Relaxed structures from a DFT study of interstitial F at the In core of the 90° Shockley partial in InP (F-43m)

They can include metastable forms and reference structures, such as a clean host or a free molecule. Learned potentials proposed many of the starting structures, and made any amorphous part.

The defect in the dipole's cell (FIn288P288, charge +3), relaxed in r2SCAN:
577
Lattice="20.4103 -20.5032 0.021 22.9027 20.5032 -0.0398 0 0 16.707" pbc="T T T"
P 11.418 -10.675 0.013
P 25.873 -10.647 0.004
In 21.086 -9.82 0.004
In 28.28 -9.821 0.004
P 21.136 -7.262 0.009
P 28.304 -7.27 0.01
In 16.335 -6.403 0.006
In 23.545 -6.396 0.007
In 30.702 -6.428 0.028
P 30.78 -3.865 0.012
P 37.69 -3.928 -0.004
P 16.481 -3.845 0.009
P 23.693 -3.838 0.005
In 18.933 -2.99 0.013
In 26.101 -2.96 -0.003
P 19.349 -0.454 0.039
In 21.763 0.441 0.001
P 36.877 2.934 -0.013
P 22.073 2.987 0.004
P 15.019 3.106 0.004
In 17.404 3.908 0.01
In 24.494 3.862 -0.005
P 17.445 6.446 0.015
P 24.6 6.416 -0.002
P 31.884 6.355 0.034
In 34.306 7.242 -0.014
In 12.675 7.279 -0.017
In 19.841 7.283 0.002
In 27.021 7.257 -0.001
P 12.653 9.809 -0.006
P 19.84 9.831 0.007
P 27.052 9.819 -0.01
In 15.05 10.641 0.039
In 22.236 10.686 -0.01
In 29.47 10.666 -0.001
P 22.175 13.243 -0.02
P 29.436 13.234 -0.029
In 17.392 14.03 -0.003
In 24.576 14.086 -0.032
In 31.868 3.775 0.11
P 15.005 13.184 0.092
In 14.587 0.599 0.235
In 33.182 -3.086 0.289
P 33.931 -0.616 0.897
In 12.062 0.647 1.471
P 36.004 -0.631 1.735
In 12.668 -6.302 2.047
P 12.739 -3.7 1.971
P 7.14 -0.457 2.009
P 30.05 -0.5 2.007
In 4.668 0.435 2.029
In 25.39 0.443 1.999
In 40.838 0.448 2.029
P 4.397 2.984 2.049
P 11.463 3.076 2
In 6.747 3.92 2.003
P 20.834 16.64 2.05
In 23.217 17.505 2.035
P 22.84 20.054 2.031
P 17.623 -17.507 2.08
In 20.026 -16.643 2.083
P 19.909 -14.093 2.086
P 27.09 -14.052 2.073
In 15.025 -13.269 2.092
In 22.308 -13.232 2.086
P 15.035 -10.688 2.091
P 22.284 -10.681 2.089
P 29.454 -10.681 2.093
In 31.862 -9.887 2.097
In 10.214 -9.784 2.105
In 17.461 -9.827 2.095
In 24.68 -9.812 2.093
P 31.843 -7.356 2.099
P 17.517 -7.26 2.105
P 24.72 -7.263 2.092
P 10.232 -7.189 2.083
In 19.945 -6.408 2.1
In 27.121 -6.421 2.091
P 27.227 -3.866 2.082
P 5.202 -3.846 2.083
P 20.099 -3.848 2.11
In 36.511 -3.142 2.1
In 7.629 -3.013 2.093
In 15.282 -2.953 2.079
In 22.526 -2.97 2.09
In 29.622 -3.039 2.097
P 22.945 -0.431 2.074
In 18.252 0.431 2.148
P 18.504 2.981 2.104
P 25.711 2.989 2.069
In 35.541 3.717 2.073
In 28.166 3.819 2.074
In 20.907 3.853 2.097
In 13.83 3.989 2.056
P 35.507 6.315 2.062
P 21.004 6.408 2.093
P 28.243 6.387 2.081
P 13.852 6.505 2.093
In 30.677 7.228 2.127
In 9.075 7.289 2.053
In 16.266 7.284 2.104
In 23.407 7.274 2.087
P 16.25 9.821 2.122
P 23.432 9.832 2.081
P 30.705 9.813 2.088
In 18.643 10.669 2.097
In 25.842 10.68 2.076
P 18.584 13.218 2.095
P 25.8 13.244 2.062
In 20.969 14.084 2.072
In 28.213 14.089 2.061
In 34.224 -6.533 2.227
P 15.852 -0.451 2.184
P 33.034 2.881 2.248
P 34.162 -3.998 2.412
In 32.352 0.414 2.65
P 12.07 -0.357 3.954
P 39.551 -0.442 4.038
In 28.831 0.426 4.04
In 37.07 0.427 3.981
In 11.592 -2.9 4.12
P 3.559 -0.454 4.135
P 26.447 -0.444 4.136
In 1.133 0.436 4.131
In 7.819 0.671 4.109
P 14.909 2.989 4.142
P 36.847 2.97 4.142
P 7.936 3.148 4.137
In 39.282 3.841 4.119
In 10.363 3.924 4.103
P 10.267 6.456 4.145
P 29.497 13.294 4.146
In 24.572 14.083 4.149
P 24.436 16.643 4.127
In 19.632 17.523 4.125
P 21.234 -17.518 4.166
In 23.619 -16.646 4.164
P 16.273 -14.103 4.173
P 23.506 -14.101 4.172
In 18.689 -13.244 4.172
In 25.889 -13.231 4.17
P 11.42 -10.687 4.186
P 18.675 -10.686 4.177
P 25.855 -10.69 4.178
In 28.251 -9.862 4.18
In 13.832 -9.778 4.17
In 21.087 -9.829 4.177
P 21.14 -7.273 4.181
P 28.249 -7.327 4.183
P 13.862 -7.187 4.156
In 30.66 -6.588 4.194
In 16.315 -6.377 4.191
In 23.545 -6.402 4.179
In 9.019 -6.299 4.174
P 30.639 -4.068 4.17
P 37.699 -3.905 4.202
P 16.432 -3.81 4.206
P 23.687 -3.849 4.175
P 9.046 -3.678 4.156
In 3.932 -3.009 4.162
In 18.906 -2.973 4.192
In 26.094 -2.989 4.168
In 14.62 0.43 4.218
In 21.789 0.436 4.188
P 29.359 2.944 4.184
P 22.088 2.984 4.176
In 17.323 3.839 4.181
In 24.509 3.853 4.16
P 31.879 6.346 4.238
P 17.409 6.394 4.192
P 24.615 6.414 4.168
In 34.308 7.226 4.156
In 12.662 7.306 4.18
In 19.811 7.252 4.18
In 27.035 7.269 4.165
P 12.64 9.836 4.184
P 19.829 9.806 4.181
P 27.075 9.84 4.16
In 15.054 10.622 4.218
In 22.225 10.673 4.17
In 29.496 10.706 4.168
P 22.173 13.232 4.16
In 17.392 14.044 4.188
P 19.348 -0.439 4.256
In 31.851 3.767 4.33
P 15.023 13.157 4.269
In 32.924 -3.122 4.491
P 32.25 -0.635 5.128
P 30.172 -0.633 5.952
P 36.118 -0.503 6.129
In 40.797 0.435 6.122
In 11.402 0.641 6.149
P 22.829 20.062 6.149
P 17.599 -17.516 6.248
In 20.01 -16.654 6.248
P 5.209 -3.847 6.242
In 29.582 -3.126 6.243
In 7.634 -3.005 6.22
P 7.145 -0.445 6.232
In 4.679 0.44 6.229
P 4.404 2.988 6.232
In 28.132 3.85 6.245
P 35.556 6.402 6.247
In 9.077 7.293 6.237
In 25.846 10.675 6.248
P 25.803 13.241 6.235
In 20.97 14.091 6.244
In 28.217 14.086 6.229
P 20.83 16.65 6.216
In 23.214 17.513 6.211
P 19.898 -14.101 6.261
P 27.092 -14.046 6.266
In 15.067 -13.224 6.263
In 22.3 -13.241 6.26
P 15.051 -10.656 6.255
P 22.276 -10.688 6.268
P 29.456 -10.675 6.269
In 31.859 -9.863 6.299
In 10.216 -9.791 6.273
In 17.477 -9.819 6.264
In 24.671 -9.822 6.263
P 17.531 -7.259 6.263
P 24.706 -7.273 6.27
P 31.844 -7.33 6.306
P 10.229 -7.196 6.265
In 19.956 -6.408 6.268
In 27.109 -6.45 6.275
In 12.668 -6.323 6.264
P 20.108 -3.853 6.266
P 27.19 -3.899 6.269
P 12.735 -3.722 6.272
In 22.533 -2.978 6.266
In 36.503 -3.048 6.273
In 15.251 -2.921 6.31
P 22.954 -0.441 6.267
In 18.102 0.438 6.316
In 25.362 0.458 6.25
P 18.485 2.978 6.269
P 25.692 3 6.258
P 11.468 3.131 6.251
In 20.9 3.843 6.258
In 35.635 3.841 6.272
In 6.751 3.927 6.27
In 13.903 3.928 6.263
P 21.002 6.402 6.266
P 28.233 6.409 6.261
P 13.848 6.458 6.259
In 16.256 7.271 6.284
In 23.408 7.265 6.254
In 30.663 7.253 6.303
P 16.246 9.811 6.306
P 23.435 9.826 6.255
P 30.7 9.829 6.263
In 18.643 10.655 6.269
P 18.592 13.203 6.266
In 34.237 -6.524 6.372
P 15.61 -0.372 6.418
P 33.219 2.938 6.429
P 34.188 -3.983 6.487
In 33.84 0.463 6.821
P 10.558 -0.489 8.227
In 29.128 0.433 8.194
In 37.356 0.403 8.16
P 21.22 -17.519 8.333
In 23.604 -16.644 8.336
P 23.51 -14.093 8.344
In 25.885 -13.186 8.342
P 13.892 -7.231 8.331
P 37.691 -3.927 8.349
P 8.858 -3.837 8.344
In 3.955 -3.013 8.339
In 11.295 -2.996 8.291
In 26.102 -2.96 8.35
P 3.52 -0.466 8.292
P 19.362 -0.453 8.339
P 39.744 -0.455 8.261
P 26.64 -0.434 8.267
In 1.083 0.432 8.288
In 21.773 0.443 8.33
In 8.203 0.514 8.349
P 36.877 2.935 8.339
P 7.953 3.046 8.33
P 22.076 2.989 8.349
P 29.392 2.973 8.312
In 24.496 3.863 8.344
In 39.287 3.853 8.313
P 24.601 6.418 8.349
P 10.268 6.488 8.331
In 34.306 7.242 8.34
P 27.052 9.821 8.343
In 22.239 10.69 8.344
P 22.179 13.248 8.334
P 29.436 13.236 8.329
In 24.581 14.092 8.324
P 24.449 16.652 8.299
In 19.634 17.493 8.312
P 16.278 -14.091 8.354
In 18.694 -13.236 8.353
P 11.417 -10.675 8.369
P 18.673 -10.676 8.357
P 25.874 -10.646 8.351
In 13.841 -9.808 8.35
In 21.086 -9.821 8.357
In 28.28 -9.819 8.358
P 21.136 -7.262 8.363
P 28.304 -7.268 8.364
In 8.949 -6.407 8.357
In 16.336 -6.403 8.353
In 23.545 -6.396 8.36
In 30.702 -6.427 8.384
P 30.779 -3.864 8.367
P 16.485 -3.845 8.351
P 23.694 -3.837 8.358
In 18.937 -2.988 8.358
P 15.029 3.107 8.365
In 17.41 3.913 8.368
In 10.309 3.969 8.358
P 31.883 6.355 8.388
P 17.448 6.45 8.371
In 12.678 7.284 8.354
In 19.844 7.288 8.357
In 27.022 7.258 8.351
P 12.654 9.813 8.353
P 19.843 9.835 8.361
In 15.051 10.643 8.395
In 29.471 10.667 8.353
P 15.006 13.185 8.447
In 17.393 14.031 8.35
In 31.867 3.775 8.464
In 33.182 -3.086 8.643
In 14.566 0.599 8.583
P 33.93 -0.615 9.253
In 12.107 0.603 9.951
P 36.004 -0.63 10.088
P 12.765 -3.732 10.313
In 25.387 0.444 10.349
P 17.624 -17.508 10.429
In 20.027 -16.645 10.428
P 19.91 -14.093 10.436
P 27.077 -14.034 10.422
In 15.027 -13.269 10.445
In 22.31 -13.234 10.435
P 15.036 -10.687 10.444
P 22.284 -10.681 10.441
P 29.451 -10.675 10.449
In 17.461 -9.825 10.447
In 24.679 -9.812 10.443
P 24.719 -7.262 10.445
P 10.233 -7.189 10.445
In 27.119 -6.419 10.445
In 12.676 -6.323 10.395
P 27.225 -3.864 10.436
P 5.205 -3.843 10.444
In 22.525 -2.967 10.442
In 15.301 -2.941 10.425
P 30.047 -0.499 10.363
P 7.081 -0.447 10.395
P 22.94 -0.427 10.418
In 4.644 0.43 10.378
In 40.848 0.447 10.368
P 4.375 2.982 10.403
P 11.472 3.044 10.39
P 25.711 2.99 10.42
In 35.542 3.717 10.427
In 28.166 3.82 10.427
In 6.714 3.941 10.377
In 20.923 3.861 10.447
In 13.837 3.97 10.427
P 35.508 6.314 10.415
P 21.012 6.414 10.446
P 28.244 6.388 10.433
In 9.066 7.297 10.419
In 23.414 7.278 10.441
P 23.436 9.836 10.435
P 30.705 9.813 10.442
In 25.845 10.684 10.431
P 18.585 13.219 10.448
P 25.802 13.247 10.417
In 20.97 14.085 10.425
In 28.214 14.094 10.421
P 20.835 16.642 10.401
In 23.218 17.507 10.386
P 22.854 20.058 10.353
In 31.861 -9.886 10.455
In 10.214 -9.783 10.462
P 31.843 -7.354 10.454
P 17.516 -7.256 10.457
In 19.944 -6.404 10.452
P 20.097 -3.843 10.46
In 36.511 -3.142 10.453
In 7.628 -2.984 10.461
In 29.62 -3.038 10.451
P 15.951 -0.453 10.461
In 18.323 0.437 10.464
P 18.527 2.989 10.453
P 13.855 6.492 10.456
In 30.677 7.229 10.481
In 16.265 7.281 10.461
P 16.25 9.819 10.477
In 18.643 10.669 10.451
In 34.225 -6.533 10.582
P 33.034 2.881 10.601
P 34.163 -3.997 10.766
In 32.35 0.414 11.005
P 12.471 -0.47 12.289
In 37.078 0.427 12.332
P 39.561 -0.44 12.384
In 28.825 0.426 12.395
P 21.215 -17.52 12.519
In 23.599 -16.647 12.519
P 16.275 -14.103 12.526
P 23.499 -14.1 12.525
In 18.692 -13.244 12.524
In 25.88 -13.224 12.524
P 11.422 -10.688 12.54
P 18.676 -10.685 12.53
P 25.85 -10.683 12.532
In 28.247 -9.856 12.534
In 13.834 -9.78 12.526
In 21.087 -9.827 12.53
P 21.138 -7.27 12.535
P 28.247 -7.322 12.537
P 13.864 -7.191 12.513
In 30.659 -6.585 12.548
In 16.315 -6.372 12.543
In 23.543 -6.401 12.533
In 9.024 -6.269 12.531
P 30.638 -4.066 12.524
P 23.683 -3.846 12.53
P 9.063 -3.644 12.517
In 3.92 -3.006 12.518
In 18.909 -2.966 12.544
In 26.09 -2.987 12.523
In 11.638 -2.91 12.465
P 3.518 -0.455 12.481
P 26.438 -0.441 12.491
In 1.107 0.433 12.477
In 21.801 0.438 12.542
In 7.724 0.677 12.541
P 29.357 2.944 12.538
P 14.956 2.982 12.496
P 22.096 2.987 12.53
P 36.85 2.969 12.494
P 7.873 3.168 12.494
In 17.349 3.85 12.534
In 39.285 3.841 12.471
In 10.309 3.897 12.47
In 24.515 3.855 12.514
P 10.257 6.44 12.496
P 17.422 6.401 12.546
P 24.619 6.417 12.521
In 34.309 7.226 12.51
In 12.65 7.293 12.537
In 19.82 7.258 12.534
In 27.038 7.272 12.519
P 12.638 9.826 12.538
P 19.831 9.81 12.534
P 27.079 9.843 12.514
In 22.227 10.675 12.524
In 29.5 10.713 12.522
P 22.17 13.232 12.513
P 29.505 13.301 12.5
In 17.391 14.043 12.542
In 24.569 14.082 12.502
P 24.427 16.641 12.481
In 19.632 17.523 12.477
P 37.699 -3.905 12.554
P 16.436 -3.803 12.559
P 19.364 -0.433 12.606
In 14.856 0.412 12.561
P 31.879 6.346 12.592
In 15.05 10.618 12.572
P 15.023 13.154 12.622
In 31.85 3.766 12.684
In 32.924 -3.122 12.845
F 9.692 0.201 12.997
P 32.249 -0.635 13.482
P 30.171 -0.632 14.305
In 11.373 0.581 14.281
P 36.123 -0.502 14.481
In 40.793 0.433 14.478
P 22.823 20.062 14.51
P 17.594 -17.517 14.604
In 20.004 -16.654 14.606
P 19.897 -14.1 14.616
P 27.076 -14.034 14.626
In 15.069 -13.223 14.617
In 22.299 -13.241 14.616
P 15.052 -10.654 14.612
P 22.275 -10.688 14.622
P 29.452 -10.674 14.62
In 31.856 -9.864 14.649
In 10.216 -9.787 14.625
In 17.478 -9.815 14.618
In 24.671 -9.822 14.621
P 17.528 -7.254 14.618
P 24.705 -7.273 14.625
P 10.231 -7.193 14.615
In 19.954 -6.404 14.623
In 27.108 -6.448 14.63
In 12.671 -6.324 14.623
P 5.198 -3.858 14.591
P 27.188 -3.897 14.623
P 20.103 -3.847 14.623
P 12.745 -3.729 14.639
In 29.581 -3.125 14.597
In 7.611 -2.967 14.567
In 22.53 -2.976 14.622
In 36.504 -3.048 14.626
P 6.939 -0.462 14.629
P 22.943 -0.437 14.635
In 4.555 0.435 14.621
In 25.355 0.458 14.61
P 4.369 2.99 14.592
P 18.5 2.981 14.627
P 25.691 3 14.615
P 11.465 3.083 14.57
In 20.91 3.846 14.615
In 28.131 3.85 14.6
In 35.638 3.841 14.626
In 6.714 3.941 14.614
In 13.879 3.897 14.595
P 13.848 6.435 14.605
P 21.006 6.403 14.62
P 28.233 6.409 14.615
P 35.558 6.401 14.601
In 9.066 7.293 14.579
In 16.25 7.264 14.633
In 23.412 7.265 14.608
P 23.434 9.825 14.609
P 30.701 9.83 14.617
In 18.64 10.652 14.622
In 25.845 10.672 14.601
P 18.589 13.2 14.62
P 25.798 13.235 14.588
In 20.966 14.089 14.597
In 28.21 14.082 14.58
P 20.824 16.648 14.57
In 23.207 17.512 14.565
P 31.844 -7.331 14.658
In 34.236 -6.524 14.725
In 15.258 -2.921 14.668
In 18.156 0.438 14.694
In 30.664 7.254 14.656
P 16.244 9.804 14.658
P 34.188 -3.983 14.84
P 15.689 -0.384 14.813
P 33.22 2.938 14.782
In 33.843 0.463 15.172
P 10.561 -0.468 16.451
In 29.128 0.433 16.548
In 37.357 0.403 16.516
In 11.282 -2.962 16.632
P 39.745 -0.455 16.621
P 26.64 -0.434 16.622
In 8.197 0.494 16.601
P 21.211 -17.518 16.696
In 23.595 -16.641 16.698
P 16.278 -14.091 16.709
P 23.507 -14.091 16.705
In 18.694 -13.235 16.708
In 25.883 -13.187 16.707
P 18.673 -10.676 16.711
In 13.84 -9.803 16.708
P 13.889 -7.224 16.696
In 8.947 -6.402 16.701
P 8.854 -3.832 16.678
In 3.945 -3.019 16.685
P 3.464 -0.478 16.703
In 1.045 0.431 16.672
P 7.948 3.033 16.651
P 29.392 2.973 16.666
In 39.286 3.853 16.67
In 10.299 3.96 16.651
P 10.265 6.481 16.666
P 24.44 16.645 16.652
In 19.633 17.493 16.668
